Simulation summary

[r²SCAN] AcAsBa2O8Zr3 (space group P4/nmm, no. 129): magnetic moment = 0.00 μB/atom
[r²SCAN] C4CoLiO4 (space group P-43m, no. 215): magnetic moment = 0.00 μB/atom
[OFR2] IrPt14CuSi8 (space group P-42m): magnetic moment = 0.00 μB/atom
[HSE06] B1 zinc(II) oxide: magnetic moment = 0.00 μB/atom [measured: ZnO (P63mc): saturation moment per atom 0.0045 μB (298 K, defect-induced magnetism, 480 nm thick film, maximum versus thickness; bulk is diamagnetic, SQUID magnetometry)]
[r2SCAN+U] Ruddlesden-Popper Fe2O6Sr3 (space group I4/mmm, no. 139): magnetic moment = 0.00 μB/atom
[HSEsol] BaO8RuS2 (space group C2/m, no. 12): magnetic moment = 0.00 μB/atom
[r²SCAN] Li2N2Ti (space group P4_2/nmc, no. 137): magnetic moment = 0.00 μB/atom
[r²SCAN] Cr2NaO4 (space group Fd-3m, no. 227): magnetic moment = 0.71 μB/atom
[HSEsol] In31S32SbSn8 (space group R3, no. 146): magnetic moment = 0.00 μB/atom
[r2SCAN+rVV10] SnO2 (space group P21/c): magnetic moment = 0.00 μB/atom
[r²SCAN] CaRhSn2 (space group Cmcm, no. 63): magnetic moment = 0.00 μB/atom
[r2SCAN+U+rVV10] CuO5Si2 (space group P2/m, no. 10) (remark: the magnetic order is undecided): magnetic moment = 0.12 μB/atom